Computed values

crystal & system & functional & remark & result \\
\hline
an O vacancy near the interface of amorphous HfO2 on amorphous In2O3 & 1.0 Å into the amorphous HfO2 from interface 1, at a site bonded to 3 Hf + 1 In, Fermi level at the VBM of amorphous In2O3, against O2 molecules & HSE & one site in one model; not converged with the cell's size; not checked against measurements & defect formation energy E$_{f}$ for q = +1 2.01 eV \\
Cl_O in amorphous In-Zn oxide (In:Zn = 1:5) & O site with original O–Zn bond lengths of 1.96, 1.99, 2.01 and 2.09 Å, E$_{F}$ at the CBM, referenced to ½Cl$_{2}$ and ½O$_{2}$ & HSE & a learned potential made the glass; not checked against measurements; one site in one model & E^f (q = +1) 1.07 eV \\
CCHCO adsorbed on the Pt(111) surface & - & optB88-vdW//rev-vdW-DF2 & the same calculation in rev-vdW-DF2 missed its lab check & ΔE$_{f}$ (vs. CH$_{4}$(g), H$_{2}$O(g), H$_{2}$(g)) 3.80 eV \\
amorphous InGaZnO$_{4}$ containing an O_i defect & at a site where it rests at charge 0 as a peroxide ion, with O bonded to Ga at 1.85 Å, In at 2.28 Å, In at 2.29 Å, and O bonded to Zn at 1.96 Å, In at 2.22 Å, Fermi level at the conduction band minimum, against ½O2 & HSE & a learned potential made the glass; not checked against measurements, and a related check on crystals missed; one site in one model; a lower form exists & E^f (q = -2) -0.75 eV \\